DFT results

ScSb3Se6 [P2_1/c] | r2SCAN+rVV10 | bulk modulus 33 GPa
BaSi4O9 [C2/m] | r²SCAN | bulk modulus 41 GPa
HgZr4N3 [P6_3/mmc] | r²SCAN | bulk modulus 188 GPa
WSiO5 [C2/c] | r²SCAN | bulk modulus 84 GPa
PdCd2In [P63/mmc] | r²SCAN | bulk modulus 88 GPa
Ba2MgCl6 [P-3] | r2SCAN+rVV10 | bulk modulus 38 GPa
Ti2CO [R-3m] | r²SCAN | bulk modulus 239 GPa
YHf6N9 [R-3] | PBEsol | bulk modulus 165 GPa